Simulation summary

rev-vdW-DF2 gives Sn_3/ML-MoS₂ (ML = monolayer) (lowest-energy geometry found, no chemical reaction with the support) (remark: the same calculation in r2SCAN+rVV10 missed its lab check; the program warned about an electronic state) an Eb = (E_slab + n E_atom − E_cluster/slab)/n of 2.34 eV. ωB97M-V//ωB97X-D3(BJ) predicts that the gas-phase dissociation MoPhCl5 → MoPhCl4 + Cl (remark: not checked against measurements) has a BDE(0 K) of 0.94 eV. r2SCAN+rVV10 predicts that polar orthorhombic (Pca21) ZrO2 with Ce on 6.25% of the cation sites ((001) film at 0% biaxial strain, one quasi-random Zr30Ce2O64 cell) has a mean qB(Ce) of 2.41 e, a mean qB(Zr) of 2.69 e and a mean qB(O) of -1.34 e. rev-vdW-DF2//r2SCAN+rVV10 gives the reaction N-H* + MoCl5 → N-MoCl4* + HCl at a full inhibitor layer of acetylacetone (enol) (bound by Hacac + NH2* → C5H7O2* + NH3; 3.4 per nm²) on amorphous Si₃N₄ surface with 4.3 NH₂ nm⁻² and 4.3 NH nm⁻² (supercell area of 1.16 nm²) (remark: not checked against measurements; from a constrained structure, not a true saddle; its edge-sharing tetrahedra may be unusually reactive; one patch of a glass that a learned potential made; the slab has a lower form) a ΔE‡ relative to the separated reactants of 4.89 eV, an activation energy from the adsorbed state of 6.23 eV and a ΔE‡ shift of the TS level by the inhibitor (inhibited − uninhibited, best site on each) of 5.73 eV. r2SCAN+rVV10 predicts that GaCl3 adsorbed on fluorinated bixbyite In2O3(111), with 10.1 F per nm² (coverage 0.56 per nm², intact) (remark: one of several forms of this termination; a bond of the surface opens) has a surface deformation energy of 0.97 eV, a molecular deformation energy on adsorption of 0.61 eV, an adsorbate-slab interaction energy, excluding deformation energies of -3.75 eV, a nonlocal dispersion contribution to the adsorption energy of -0.37 eV, a change in zero-point energy upon adsorption of 0.04 eV and a highest adsorbate harmonic frequency of 537 cm⁻¹. r2SCAN+rVV10 gives Fe-substituted m-phase ZrO₂ (P21/c) with a Fe cation fraction of 12.5% and a compensating O-vacancy fraction of 3.12% (fully relaxed Zr₂₈Fe₄O₆₂ supercell, one special quasi-random structure) an effective coordination number around Fe of 5.3, a mean bond length at Fe sites of 2.020 angstrom, an effective coordination number around Zr of 6.6, a mean bond length at Zr sites of 2.134 angstrom, an effective coordination number around O of 3.4 and a mean bond length at O sites of 2.120 angstrom. r2SCAN-D4//ωB97X-D3(BJ) predicts that electron-induced heterolytic cleavage of gas-phase NH into the N cation and the H anion (remark: not checked against measurements) has a thermochemical onset at 0 K of 17.55 eV. r2SCAN+rVV10 gives the etch step Br2(g) → Br (on 1 Ga) + Br (on 1 N) (Br2 breaking its Br-Br bond) on bare GaN(101̄0) slab (in-plane cell area of 0.99 nm²) a zero-point energy correction to the barrier relative to the adsorbed reactant of 0.00 eV, a ZPE correction to the transition-state energy relative to the separated reactants of 0.02 eV, a ZPE(adsorbed reactant state) − ZPE(separated reactants) of 0.02 eV and a ZPE(product) − ZPE(separated reactants) of 0.02 eV. r2SCAN meta-GGA gives a Zn atom (bonded to 4 O; to 5 O without the defect; 2.79 Å from the defect) at an O vacancy (charge 0; the missing O was bonded to 1 In, 1 Ga and 1 Zn; nearest metals In at 1.7 Å, Zn at 2.0 Å, Ga at 2.1 Å, Zn at 2.8 Å and Ga at 3.1 Å) in a-InGaZnO₄ (cooling rate 3 K/ps) (remark: such values missed their lab check; a learned potential made the glass; it may ionize in a larger cell) a C_Q(⁶⁷Zn) of 20.0 MHz and a η (EFG) of 0.73. HSE06 ΔSCF on r2SCAN geometries predicts that an O atom (neighbours Ga at 1.81 Å (which has 4 O), Ga at 1.85 Å (4 O), Ga at 1.97 Å (5 O)) in amorphous InGaO_x (In/Ga = 1/5) (non-defective cell, melt-quench realization 1) (remark: not checked against measurements; a learned potential made the glass) has an O 1s XPS binding energy shift vs. the mean over O atoms in the defect-free film of 0.33 eV. r2SCAN-D4/SMD//B3LYP-D4 predicts that the aqueous oxidation of the Si-Si bond of Si(SiH3)(NH2)(OH)-SiH3 (a cluster model of silicon with nitrogen) by peracetic acid (3 further explicit waters, etchant at 1 mol/L, multistep oxidation) (remark: this method missed its lab check; the change with temperature is unreliable) has a log10 of the reaction rate per bond in 1/s from the Eyring equation at 80 °C with 1 M etchant of 6.3. ωB97M-V//ωB97X-D3(BJ) predicts that the gas-phase dissociative electron attachment e⁻ + SnH3Et → SnH2Et + H⁻ (remark: not checked against measurements) has a thermochemical onset at 0 K of 2.45 eV. PW6B95-D3(BJ)//ωB97X-D3(BJ) (ωB97X-V for some structures) predicts that the gas-phase addition WOF4 + H2O → W(OH)2F4 (remark: not checked against measurements) has a 298 K activation enthalpy for the singlet channel measured from the separated-reactant asymptote of 66.0 kJ/mol. PBEsol on r2SCAN geometries gives an additional ruthenium atom in the amorphous ZrB₂ matrix (relaxed from the largest voids, site-averaged) (remark: not checked against measurements; a learned potential made the glass) a heat of solution relative to bulk Ru of -0.33 eV. optB88-vdW//rev-vdW-DF2 predicts that the surface reaction CH₃C(O)CHCCH₂(ads) + O(ads) → CH₃C(O)CHCCH(ads) + OH(ads) on Mo(321) (remark: not checked against measurements) has a ΔrE for separately adsorbed species of -0.15 eV. r2SCAN+rVV10 predicts that the band of the O-H stretch of hydrogen-bonded OH bonded to Hf and Si (one mode per cell) at the reacting site after the step O-H* + HfBr4 → O-HfBr3* + HBr on hydroxylated (101) face of α-cristobalite SiO₂ with 4.9 OH nm⁻² present as single silanols (simulation cell of 1.6 nm²) (remark: such values missed their lab check in r2SCAN+rVV10; the product may have lower forms; rough for a hydrogen-bonded group) has an anharmonic wavenumber estimated from a Morse potential of 3297 cm⁻¹.